Y2CoMnCSi2 (No. 8), -3% [001] uniaxial strain / SevenNet-0 (machine-learned potential) / energy difference ΔE with respect to the unstrained lattice 5.825 meV/atom / σ (uniaxial, tension positive) -3.863 GPa
ruthenium metal (Ru) (No. 225), (111)-plane biaxial strain: -0.5% / EAM (force field) / energy difference ΔE with respect to the unstrained lattice 1.626 meV/atom / mean in-plane normal stress in the tension-positive convention -3.568 GPa